HSE06+SOC predicts that electrons in CsPbF3 in R3c has a thermopower at 600 K for a doping level of 1e+18 cm⁻³ of -540 μV K⁻¹, a thermopower at 600 K for a doping level of 1e+19 cm⁻³ of -342 μV K⁻¹, a thermopower at 600 K for a doping level of 1e+20 cm⁻³ of -153 μV K⁻¹ and a thermopower at 600 K for a doping level of 1e+21 cm⁻³ of -40 μV K⁻¹.

HSE06+SOC predicts that holes in Ba2CuO2Br in R-3m (remark: The holes are so heavy that they may hop rather than move in bands, which the calculation assumes) has a thermopower at 600 K for a doping level of 1e+18 cm⁻³ of 858 μV K⁻¹, a thermopower at 600 K for a doping level of 1e+19 cm⁻³ of 660 μV K⁻¹, a thermopower at 600 K for a doping level of 1e+20 cm⁻³ of 461 μV K⁻¹ and a thermopower at 600 K for a doping level of 1e+21 cm⁻³ of 261 μV K⁻¹.

HSE06+SOC gives electrons as charge carriers in chalcopyrite ZnSnN₂ in I-42d a thermopower at 600 K for a doping level of 1e+18 cm⁻³ of -309 μV K⁻¹, a thermopower at 600 K for a doping level of 1e+19 cm⁻³ of -136 μV K⁻¹ and a thermopower at 600 K for a doping level of 1e+20 cm⁻³ of -43 μV K⁻¹.

HSE06+SOC gives holes in CsAu3S2 in P-3m1 a thermopower at 600 K for a doping level of 1e+18 cm⁻³ of 578 μV K⁻¹, a thermopower at 600 K for a doping level of 1e+19 cm⁻³ of 381 μV K⁻¹, a thermopower at 600 K for a doping level of 1e+20 cm⁻³ of 195 μV K⁻¹ and a thermopower at 600 K for a doping level of 1e+21 cm⁻³ of 67 μV K⁻¹.